Computed values

MgBe3Se3Te [Pmm2, #25] was studied in PBEsol, where its electron effective mass equals 0.35 m_e.
Within PBEsol, Rb2AuCl [Fm-3m, #225] is found to have an electron effective mass of 0.51 m_e.
Within PBEsol+D3(BJ), K2TeBr3Cl3 [Cm] (remark: doubtful) is found to have an electron effective mass of 0.62 m_e.
B2NP [P3m1, #156] was studied in r2SCAN, where its electron effective mass equals 0.40 m_e.
Within r2SCAN, Rb2Mg2SbBi [P4mm, #99] is found to have an electron effective mass of 0.13 m_e.
Cs2Ag2SiC3 [Pmm2] was studied in PBEsol+D3(BJ) (remark: doubtful: it relaxed to a cell whose proportions differ from the given one's by over 8%), where its electron effective mass equals 0.60 m_e.
Ga2AlBAs4 [R3m, #160] was studied in r2SCAN, where its electron effective mass equals 0.11 m_e.
BiSbNb2O8 [I-4, #82] was studied in r2SCAN+D3(BJ)-ATM, where its electron effective mass equals 0.94 m_e.
Within r2SCAN+D3(BJ), Sr2SnI6 [C2/m, #12] is found to have an electron effective mass of 0.69 m_e.
YGaF6 [R-3, #148] was studied in r2SCAN, where its electron effective mass equals 0.59 m_e.
K2MgCdAs2 [P-4m2] was studied in PBEsol, where its electron effective mass equals 0.09 m_e.
Within LAK, HgMg4Se4Te [Imm2, #44] is found to have an electron effective mass of 0.25 m_e.
Within PBEsol, YGaAl2N4 [P-42m, #111] (on the lattice of InGaAl2N4) is found to have an electron effective mass of 0.25 m_e.
Within PBEsol, In2SeBr4 [I4/mmm, #139] is found to have an electron effective mass of 0.56 m_e.
Within r2SCAN, Be3ZnS3Se [R3m, #160] is found to have an electron effective mass of 0.38 m_e.
BaLi2Te2 [I4/mmm, #139] was studied in TM (remark: doubtful), where its electron effective mass equals 0.40 m_e.